Calculated properties

- Li2ScMnSe4 (P2/m): DFT-r2SCAN magnetic moment 0.50 Bohr magnetons per atom
- GaAuLaCa (P4̄3m, no. 215): DFT-PBEsol DOS near E_F (about ±0.4 eV) 0.749 states/eV per atom
- Hf3S2Se2Te2 (P3m1): rev-vdW-DF2 formation energy per atom -1.29 eV/atom
- U₃Si (I4/mcm, no. 140): DFT-HSE06 (remark: doubtful: it includes the strain energy of another functional's geometry) structural energy difference relative to the Fmmm form -6.96 meV/atom
- AgCo4MnSe8 (F-43m): DFT-r2SCAN DOS near E_F (about ±0.4 eV) 0.313 states/eV per atom, spin polarisation in the vicinity of the Fermi level 35.33 %, maximum site-projected spin moment 4.068 μB
- ZnCd₃S₄ (R3̄m, no. 166): DFT-PBEsol atomic volume 18.7 Å3/atom
- Al₂CuNiRu (P3m1, no. 156), P = 3 GPa: PET-OMat-S (machine-learned potential) atomic volume 14.0 Å3/atom
- C₄H₈N₂S₂ (C2/c, no. 15): rVV10 polycrystalline shear modulus in the Voigt-Reuss-Hill approximation 8.48 GPa, Young's modulus (Voigt–Reuss–Hill average) 21.71 GPa, ν_VRH 0.280
- Nb₁₀Si₇ (P3̄1m, no. 162): DFT-HSE06 atomic volume 15.8 Å3/atom
- LiCd2GaS4 (I-4), +4.5% biaxial strain in the (001) plane, other dimensions held: GLLB-SC calculated band gap 3.07 eV
- SrZrSb (I4/mmm), +2.4% biaxial strain in the (001) plane: DFT-r2SCAN unit cell dimension a 4.598 angstrom, lattice parameter c 17.37 angstrom, density 5.439 g/cm^3, avg. NN distance r_NN 3.191 angstrom, shortest Sb–neighbor distance in the first coordination shell 3.100 angstrom, maximum distance from Sb to its first-shell neighbors 3.627 angstrom
- Mg₂C₃ (Pnnm, no. 58), -2% isotropic strain within the (001) plane: DFT-PBEsol calculated smallest valence-to-conduction band gap at the same k-point 2.853 eV